| Compound | Symmetry | Case | Theory | Enthalpy of formation [eV per atom] |
|---|---|---|---|---|
| NiTa2S6 | C2/m, #12 | - | r2SCAN+rVV10 | -0.98 |
| LaPd2Ga2 | P4/nmm | - | r²SCAN | -0.87 |
| Sc5Pt3 | P63/mcm | - | r²SCAN | -1.09 |
| Li18PdTa17O36 | P3m1 | - | r²SCAN | -2.52 |
| In2Sc4C | I4/mmm, #139 | - | r²SCAN | -0.55 |
| Ru16SrBa7O48 | P-31m, #162 | - | r²SCAN | -1.66 |
| Ti4YN5 | I4/m, #87 | - | r²SCAN | -1.80 |
| Bi2PbSr7O2 | I4/mmm, #139 | spin-unpolarized | r²SCAN | -1.69 |
| WSc2O6 | Pbcn, #60 | - | r²SCAN | -3.21 |
| Ca8Pt7GeF48 | R-3 | - | r2SCAN0 | -2.77 |
| Tm2PbSe4 | I-42d, #122 | - | r2SCAN+rVV10 | -1.64 |
| Cu2LiP2 | I4/mmm, #139 | - | r²SCAN | -0.39 |
| HgAu2SiTeS3 | Cm | - | r2SCAN+rVV10 | -0.18 |
| ZrGeO4 | I41/a | - | r2SCAN+rVV10 | -2.87 |
| FeCu7Sr16O28 | P1, #1 | - | r2SCAN+U | -2.27 |
| Sb3AsTe6 | R3m | - | r2SCAN+rVV10 | -0.09 |